First-principles data

formula	symmetry	system	functional	remark	result
MgAgF<sub>4</sub>	P2<sub>1</sub>/c	(001) slab, 13.5 Å film	HSE12	-	calculated energy band gap 0.00 eV
Cs<sub>2</sub>Cu<sub>2</sub>Cd<sub>2</sub>Se<sub>3</sub>S	Cm	-	vdW-DF2	-	formation energy per atom -0.81 eV atom⁻¹
Sr<sub>4</sub>RhPt	C2/c	-	r²SCAN	-	a-axis lattice constant 9.731 Å; lattice parameter b 14.18 Å; c-axis lattice parameter 6.891 Å; volumetric mass density 5.529 g/cm^3; average nearest-neighbor distance ⟨d<sub>NN</sub>⟩ 3.095 Å; conventional unit-cell parameter β 125.0 degrees
Pb4CdS5	I4	(110) surface, 6.5 Å film	PET-OMat-S (machine-learned potential)	-	γ<sub>surf</sub> 0.16 J m-2
ZrS2	R-3m	sheet, 2 layers	MS2	-	CBM depth below vacuum 5.33 eV
ZrI2	-	neutral Zr vacancy in a sheet, 36-atom cell	LDA	doubtful: the moment doesn't fit the electron count, so bands are partly filled on this k-mesh	net μ<sub>spin</sub> per cell 0.574 μB; max. atomic spin moment m<sub>s</sub> 0.120 μB
LaYCu<sub>2</sub>S<sub>2</sub>Te<sub>2</sub>	Pc	-	PBEsol	-	formation energy per atom -1.27 eV atom⁻¹
VP<sub>2</sub>O<sub>7</sub>	P1	neutral oxygen vacancy (site 2 of 4), 40-atom cell	r²SCAN	-	net μ<sub>spin</sub> per cell 4 μB; max. atomic spin moment m<sub>s</sub> 0.791 μB
Zn<sub>2</sub>SSe	Pmc2<sub>1</sub>	-	AK13	-	calculated widest gap in the density of states around E<sub>F</sub> 2.982 eV; calculated HOMO-LUMO gap 2.982 eV
Nb2WS5Se	Cm	-	rVV10	-	density of states within about 0.4 eV of the Fermi energy 0.629 states/eV per atom
Ca<sub>2</sub>IrO<sub>4</sub>	Cmmm	neutral iridium-on-calcium antisite defect, 28-atom cell, from the pure elements	SevenNet-0 (machine-learned potential)	-	formation energy E<sub>f</sub> 6.31 eV
Cs<sub>2</sub>TiBr<sub>5</sub>I	I4mm	(100) slab, 15.3 Å film	HSE06	-	average nearest-neighbor distance ⟨d<sub>NN</sub>⟩ 2.818 Å; geometric slab thickness excluding atomic radii 15.29 Å; shortest nearest-neighbor distance 2.456 Å